Calculated properties

PBEsol gives the (10-10) surface of Ta2NbC3 (P-3m1) (10.9 Å film) an electronic density of states near the Fermi level (within about 0.2 eV) of 0.417 states/eV per atom.

PBEsol gives InAl2(10-10) (P-3m1, #164) (10.6 Å thick layer) an electronic density of states near the Fermi level (within about 0.2 eV) of 0.423 states/eV per atom.

PBE gives Cu2Zn(100) (I4/mmm, #139) (6.6 Å thick layer) an electronic density of states near the Fermi level (within about 0.2 eV) of 0.353 states/eV per atom.

PBE gives the (11-20) surface of HfMoN2 (P-6m2) (5.9 Å film) an electronic density of states near the Fermi level (within about 0.2 eV) of 0.664 states/eV per atom.

LDA predicts that rhombohedral Bi(11-20) (R-3m, #166) (13.7 Å thick layer) has an electronic density of states near the Fermi level (within about 0.2 eV) of 0.311 states/eV per atom.

PBEsol predicts that Zr2CN (R-3m, #166) has an electronic density of states near the Fermi level (within about 0.2 eV) of 0.252 states/eV per atom and a mean magnitude of the group velocity on the Fermi surface of 8.169 10⁵ m/s.

rev-vdW-DF2 gives a freestanding sheet of Hf2VS3Te3 (Cm, #8) (2 layers thick) (remark: doubtful: the average over energy may be far from the value at the Fermi level itself, and can even change the other way) an electronic density of states near the Fermi level (within about 0.2 eV) of 0.700 states/eV per atom.

PBE predicts that the (0001) surface of Mn3Ir (P63/mmc) (6.1 Å film) (remark: doubtful) has an electronic density of states near the Fermi level (within about 0.2 eV) of 1.734 states/eV per atom.